Computed values

Crystal & Symmetry & System & Functional & Result \\
\hline
Ni$_2$PtPdSi$_4$ & Pm, #6 & - & SevenNet-0 (machine-learned potential) & polycrystalline shear modulus in the Voigt-Reuss-Hill approximation 36.57 GPa; VRH-averaged elastic modulus E 102.0 GPa; maximum zone-centre phonon frequency ω$_{max}$ of the modelled cell 347.1 cm⁻¹; ΔH$_{mix}$ relative to PtNiSi$_2$ (P21/m) and PdNiSi$_2$ (P21/m) 1.719 meV per atom; Poisson's ratio (Hill) 0.394; longitudinal sound velocity v$_l$ (polycrystalline) 5.116 km s⁻¹ \\
GaAuMg$_2$Se$_4$ & I$\bar{4}$2m, #121 & neutral Mg$_{Au}$, vs. pure elements, 32 atoms/cell & DFT (PBEsol) & E$_{form}$ -1.38 eV \\